At the r²SCAN level, NbY2O5 in Pnma shows a total magnetic moment per atom of 0.00 μ_B/atom. At the r²SCAN level, SnGa4Rh8Mn2Zr3 in P3m1 shows a total magnetic moment per atom of 0.01 μ_B/atom. At the r²SCAN level, NbAlPtO6 in P2/m shows a total magnetic moment per atom of 0.00 μ_B/atom. According to r²SCAN, Zr2Gd2O7 in Fd-3m has a total magnetic moment per atom of 0.00 μ_B/atom.